Simulation summary

* In2S2Te (Immm): DFT-PBEsol ΘD (elastic) 212.6 K
* LuIn3C3 (P63/mmc): DFT-r2SCAN ΘD (elastic) 412.2 K
* K2BrI (P4/mmm): DFT-PBEsol ΘD (elastic) 149.0 K
* CrInAl2 (I4/mmm): PET-OMat-S (machine-learned potential) ΘD (elastic) 392.5 K
* KSbF4 (C2): DFT-PBEsol ΘD (elastic) 175.2 K
* GaBAs2 (P-4m2): optB88-vdW ΘD (elastic) 430.8 K
* In3PAsSb (Pm): PET-MAD-S 1.6+D3(BJ) (machine-learned potential) ΘD (elastic) 230.0 K
* AgLi2AsI6 (R-3): DFT-PBEsol ΘD (elastic) 151.2 K